First-principles data

We ran DFT-LDA on In1 V1 W1 in P3m1 and found that its formation energy is 0.3 eV per atom.
When Co1 Cu1 O7 Sb2 in C2 (pressurized to 8 GPa) is calculated with DFT (r2SCAN), the volume is 11 Å³ per atom.
We ran HSE06+D3(BJ) on C₁₂H₄F₄Br₂O₂ in P1̄ and found that its theoretical band gap is 2.3 eV.
When rock-salt lutetium monobismuthide in Fm3̄m is calculated with vdW-DF2, the volume is 33 Å³ per atom.
When Au5 Mo1 in P6̄2m (+2% equibiaxial strain in (0001)) is calculated with DFT (r2SCAN), the strain normal to the (0001) plane is -1.917 %.
When molybdenum digermanide in P6₂22 (constrained to the TaGe₂ lattice) is calculated with MS1, the theoretical band gap is 0.0 eV. Experimentally, unstrained MoGe2 (phase not stated) has a band gap of 0 eV (metallic, no gap).
We ran rVV10 on S1 Te3 Ti1 V1 in P3m1 (constrained to the TiTaSTe₃ lattice) and found that its magnetic moment is 0.2 μB per atom.
We ran Stillinger-Weber (force field) on Cd2 Hg6 S5 Te3 in P3m1 (remark: without LO-TO splitting) and found that its highest zone-center phonon is 352 cm⁻¹.